Simulation summary

With r2SCAN+rVV10, we obtain for the band of the O-H stretch of OH bonded to Si (one mode per cell) at the reacting site after the step O-H* + Mo(NtBu)2(NMe2)2 → O-Mo(NtBu)2(NMe2)* + HNMe2 on α-cristobalite SiO$_{2}$(101) with a single-silanol density of 4.9 nm⁻² (1.6 nm² surface cell) (remark: the product may have lower forms) a d$_{avg}$ of the bonds involved in the stretching mode of 0.964 Å and a Cartesian spring constant between the bonded atoms along the internuclear axis of 49.0 eV/Å². Calculations on the band of the Si-Cl stretch of Cl bonded to Si (mixed with the motion of the slab's own bonds; one mode per cell) at the reacting site before the step Cl* + H* → HCl(g) (at the two atoms of one dimer (Si-Cl and Si-H)) on slab of Si(001) with an otherwise unterminated 2×1 surface (2.4 nm² surface cell) with r2SCAN+rVV10 yield a d$_{avg}$ of the bonds involved in the stretching mode of 2.076 Å, a Cartesian spring constant between the bonded atoms along the internuclear axis of 13.6 eV/Å² and a weight of the assigned motion in the band of 80 %.